{"formula": "gas-phase ligand exchange TiCpCl3 + AlCl3 → TiCl4 + AlCpCl2", "xc": "ωB97M-V//ωB97X-D3(BJ)", "Eckart tunneling correction factor for the highest transition state at 100 °C": 1, "Eckart tunneling correction factor for the highest transition state at 200 °C": 1, "Eckart tunneling correction factor for the highest transition state at 300 °C": 1, "Eckart tunneling correction factor for the highest transition state at 400 °C": 1}
{"formula": "gas-phase reaction Hf(CH3)2Cp2 + Si(OH)3(Si(OH)3) → Hf(Si(OH)3)(CH3)2Cp + Si(OH)3(cyclo[CHCHCHCHCH])", "case": "second reactant: a molecular model of an oxygen vacancy, which is an Si-Si bond; surface modeled: silica", "xc": "ωB97M-V//ωB97X-D3(BJ)", "remark": "another of the model's groups binds in the highest saddle, which may lie too low", "Eckart tunneling correction factor for the highest transition state at 100 °C": 1, "Eckart tunneling correction factor for the highest transition state at 200 °C": 1, "Eckart tunneling correction factor for the highest transition state at 300 °C": 1, "Eckart tunneling correction factor for the highest transition state at 400 °C": 1}
{"formula": "Sn(N(CH₃)₂)4 + BH₃ → SnH(N(CH₃)₂)3 + BH₂N(CH₃)₂ (gas phase)", "xc": "ωB97M-V//ωB97X-D3(BJ)", "Eckart tunneling correction factor for the highest transition state at 100 °C": 1, "Eckart tunneling correction factor for the highest transition state at 200 °C": 1, "Eckart tunneling correction factor for the highest transition state at 300 °C": 1, "Eckart tunneling correction factor for the highest transition state at 400 °C": 1}
{"formula": "protolytic elimination of HI from TaI₅ + PH₃ to form Ta(PH₂)I₄ in the gas phase", "xc": "ωB97M-V//ωB97X-D3(BJ)", "Eckart tunneling correction factor for the highest transition state at 100 °C": 1, "Eckart tunneling correction factor for the highest transition state at 200 °C": 1, "Eckart tunneling correction factor for the highest transition state at 300 °C": 1, "Eckart tunneling correction factor for the highest transition state at 400 °C": 1}
{"formula": "bimolecular gas-phase O-transfer step from Pt(CH₂CHCH₂)₂ + N₂O to PtO(CH₂CHCH₂)₂ + N₂", "xc": "ωB97M-V//ωB97X-D3(BJ)", "Eckart tunneling correction factor for the highest transition state at 100 °C": 1.3, "Eckart tunneling correction factor for the highest transition state at 200 °C": 1.2, "Eckart tunneling correction factor for the highest transition state at 300 °C": 1.1, "Eckart tunneling correction factor for the highest transition state at 400 °C": 1.1}
{"formula": "formation of PtH(CH₂CHCH₂)₂(CH₃O) from Pt(CH₂CHCH₂)₂ and CH₃OH by gas-phase oxidative addition", "xc": "ωB97M-V//ωB97X-D3(BJ)", "Eckart tunneling correction factor for the highest transition state at 100 °C": 2.4, "Eckart tunneling correction factor for the highest transition state at 200 °C": 1.7, "Eckart tunneling correction factor for the highest transition state at 300 °C": 1.4, "Eckart tunneling correction factor for the highest transition state at 400 °C": 1.3}
{"formula": "protolytic elimination of HF from NbH₂F₃ + H₂ to form NbH₃F₂ in the gas phase", "xc": "ωB97M-V//ωB97X-D3(BJ)", "Eckart tunneling correction factor for the highest transition state at 100 °C": 1.5, "Eckart tunneling correction factor for the highest transition state at 200 °C": 1.3, "Eckart tunneling correction factor for the highest transition state at 300 °C": 1.2, "Eckart tunneling correction factor for the highest transition state at 400 °C": 1.1}
{"formula": "gas-phase ligand exchange Ru(Me-amd)2(CO)2 + AlCl3 → Ru(Me-amd)Cl(CO)2 + Al(Me-amd)Cl2", "case": "Me-amd: N,N'-dimethylacetamidinate", "xc": "ωB97M-V//ωB97X-D3(BJ)", "Eckart tunneling correction factor for the highest transition state at 100 °C": 1, "Eckart tunneling correction factor for the highest transition state at 200 °C": 1, "Eckart tunneling correction factor for the highest transition state at 300 °C": 1, "Eckart tunneling correction factor for the highest transition state at 400 °C": 1}
{"formula": "the gas-phase protolysis Ga(C2H5)(OH)2 + H2O → Ga(OH)3 + C2H6", "xc": "ωB97M-V//ωB97X-D3(BJ)", "Eckart tunneling correction factor for the highest transition state at 100 °C": 5.2, "Eckart tunneling correction factor for the highest transition state at 200 °C": 2.5, "Eckart tunneling correction factor for the highest transition state at 300 °C": 1.8, "Eckart tunneling correction factor for the highest transition state at 400 °C": 1.5}
{"formula": "the gas-phase protolysis PtCl2(CO)2 + HBr → PtBrCl(CO)2 + HCl", "xc": "ωB97M-V//ωB97X-D3(BJ)", "Eckart tunneling correction factor for the highest transition state at 100 °C": 1.3, "Eckart tunneling correction factor for the highest transition state at 200 °C": 1.2, "Eckart tunneling correction factor for the highest transition state at 300 °C": 1.1, "Eckart tunneling correction factor for the highest transition state at 400 °C": 1.1}
{"formula": "protolytic elimination of CH₄ from Nb(CH₃)₃Cl₂ + HI to form Nb(CH₃)₂Cl₂I in the gas phase", "xc": "ωB97M-V//ωB97X-D3(BJ)", "Eckart tunneling correction factor for the highest transition state at 100 °C": 1.1, "Eckart tunneling correction factor for the highest transition state at 200 °C": 1.1, "Eckart tunneling correction factor for the highest transition state at 300 °C": 1, "Eckart tunneling correction factor for the highest transition state at 400 °C": 1}
{"formula": "gas-phase protolysis MoH2(EtCp)2 + HCl → MoH(EtCp)2Cl + H2", "xc": "ωB97M-V//ωB97X-D3(BJ)", "Eckart tunneling correction factor for the highest transition state at 100 °C": 1.3, "Eckart tunneling correction factor for the highest transition state at 200 °C": 1.2, "Eckart tunneling correction factor for the highest transition state at 300 °C": 1.1, "Eckart tunneling correction factor for the highest transition state at 400 °C": 1.1}
{"formula": "the gas-phase protolysis TaH3Cp2 + CH3SH → TaH3(CH3S)Cp + CpH", "xc": "ωB97M-V//ωB97X-D3(BJ)", "Eckart tunneling correction factor for the highest transition state at 100 °C": 1.7, "Eckart tunneling correction factor for the highest transition state at 200 °C": 1.4, "Eckart tunneling correction factor for the highest transition state at 300 °C": 1.2, "Eckart tunneling correction factor for the highest transition state at 400 °C": 1.2}
{"formula": "protolytic elimination of HCl from Zr(OH)₂Cl₂ + H₂O to form Zr(OH)₃Cl in the gas phase", "xc": "ωB97M-V//ωB97X-D3(BJ)", "Eckart tunneling correction factor for the highest transition state at 100 °C": 1, "Eckart tunneling correction factor for the highest transition state at 200 °C": 1, "Eckart tunneling correction factor for the highest transition state at 300 °C": 1, "Eckart tunneling correction factor for the highest transition state at 400 °C": 1}
{"formula": "gas-phase ligand exchange Al(CH3CH(CH3)O)(CH3)2 + GeH4 → AlH(CH3CH(CH3)O)(CH3) + GeH3CH3", "xc": "ωB97M-V//ωB97X-D3(BJ)", "Eckart tunneling correction factor for the highest transition state at 100 °C": 1.1, "Eckart tunneling correction factor for the highest transition state at 200 °C": 1.1, "Eckart tunneling correction factor for the highest transition state at 300 °C": 1, "Eckart tunneling correction factor for the highest transition state at 400 °C": 1}
{"formula": "protolytic elimination of HCl from Nb(CH₃)₃Cl₂ + HCOOH to form Nb(HCOO)(CH₃)₃Cl in the gas phase", "xc": "ωB97M-V//ωB97X-D3(BJ)", "Eckart tunneling correction factor for the highest transition state at 100 °C": 1, "Eckart tunneling correction factor for the highest transition state at 200 °C": 1, "Eckart tunneling correction factor for the highest transition state at 300 °C": 1, "Eckart tunneling correction factor for the highest transition state at 400 °C": 1}
{"formula": "protolytic elimination of CH₄ from Al(CH₃)₂(NH₂) + NH₃ to form Al(CH₃)(NH₂)₂ in the gas phase", "xc": "ωB97M-V//ωB97X-D3(BJ)", "Eckart tunneling correction factor for the highest transition state at 100 °C": 5, "Eckart tunneling correction factor for the highest transition state at 200 °C": 2.6, "Eckart tunneling correction factor for the highest transition state at 300 °C": 1.9, "Eckart tunneling correction factor for the highest transition state at 400 °C": 1.6}
{"formula": "the gas-phase abstraction Cu(Me-amd) + Cl → Cu(CH3NC(CH3)NCH2) + HCl", "case": "Me-amd: N,N'-dimethylacetamidinate", "xc": "ωB97M-V//ωB97X-D3(BJ)", "Eckart tunneling correction factor for the highest transition state at 100 °C": 1, "Eckart tunneling correction factor for the highest transition state at 200 °C": 1, "Eckart tunneling correction factor for the highest transition state at 300 °C": 1, "Eckart tunneling correction factor for the highest transition state at 400 °C": 1}
{"formula": "homogeneous gas reaction in which VCl₄ and SiH₂I₂ swap ligands to yield VCl₃I and SiH₂ClI", "xc": "ωB97M-V//ωB97X-D3(BJ)", "Eckart tunneling correction factor for the highest transition state at 100 °C": 1, "Eckart tunneling correction factor for the highest transition state at 200 °C": 1, "Eckart tunneling correction factor for the highest transition state at 300 °C": 1, "Eckart tunneling correction factor for the highest transition state at 400 °C": 1}
{"formula": "abstraction Ga(C₂H₅)₃(g) + CH₃(g) → Ga(CH₃CH)(C₂H₅)₂(g) + CH₄(g)", "xc": "ωB97M-V//ωB97X-D3(BJ)", "Eckart tunneling correction factor for the highest transition state at 100 °C": 5.9, "Eckart tunneling correction factor for the highest transition state at 200 °C": 2.8, "Eckart tunneling correction factor for the highest transition state at 300 °C": 2, "Eckart tunneling correction factor for the highest transition state at 400 °C": 1.7}
{"formula": "protolytic elimination of HF from TaClF₄ + HCl to form TaCl₂F₃ in the gas phase", "xc": "ωB97M-V//ωB97X-D3(BJ)", "Eckart tunneling correction factor for the highest transition state at 100 °C": 1, "Eckart tunneling correction factor for the highest transition state at 200 °C": 1, "Eckart tunneling correction factor for the highest transition state at 300 °C": 1, "Eckart tunneling correction factor for the highest transition state at 400 °C": 1}
{"formula": "homogeneous gas reaction in which BCl(CH₂CH₃)₂ and Zn(C₂H₅)₂ swap ligands to yield B(CH₂CH₃)₃ and Zn(C₂H₅)Cl", "xc": "ωB97M-V//ωB97X-D3(BJ)", "Eckart tunneling correction factor for the highest transition state at 100 °C": 1, "Eckart tunneling correction factor for the highest transition state at 200 °C": 1, "Eckart tunneling correction factor for the highest transition state at 300 °C": 1, "Eckart tunneling correction factor for the highest transition state at 400 °C": 1}
{"formula": "protolytic elimination of CH₄ from SiClI(CH₃)₂ + HI to form SiClI₂CH₃ in the gas phase", "xc": "ωB97M-V//ωB97X-D3(BJ)", "Eckart tunneling correction factor for the highest transition state at 100 °C": 1.1, "Eckart tunneling correction factor for the highest transition state at 200 °C": 1.1, "Eckart tunneling correction factor for the highest transition state at 300 °C": 1, "Eckart tunneling correction factor for the highest transition state at 400 °C": 1}
{"formula": "protolytic elimination of HCl from BCl₃ + PH₃ to form BCl₂PH₂ in the gas phase", "xc": "ωB97M-V//ωB97X-D3(BJ)", "Eckart tunneling correction factor for the highest transition state at 100 °C": 2.4, "Eckart tunneling correction factor for the highest transition state at 200 °C": 1.7, "Eckart tunneling correction factor for the highest transition state at 300 °C": 1.4, "Eckart tunneling correction factor for the highest transition state at 400 °C": 1.3}